Computed values

Calculations on La5Au2Si2 (Cmce, no. 64) with DFT-r2SCAN yield an unscreened Drude ħω_p of 1.99 eV, a lowest of the three principal unscreened plasma energies of 1.75 eV, a lowest plasmon energy of 12.07 eV, a LSPR quality factor −ε′/ε″ (λ = 633 nm) of 0.26, a solar absorptance at zero transmittance of 44 % and a fraction of daylight transmitted by a 10-nm-thick film of 35 %.
Calculations on YZrIn6 (P4/mmm) with DFT-r2SCAN yield an unscreened Drude ħω_p of 5.21 eV, a lowest plasmon energy of 12.59 eV, a LSPR quality factor −ε′/ε″ (λ = 633 nm) of 0.20, a solar absorptance at zero transmittance of 33 %, a fraction of daylight transmitted by a 10-nm-thick film of 16 % and a width of the energy range where the principal components of Re ε differ in sign of 0.00 eV.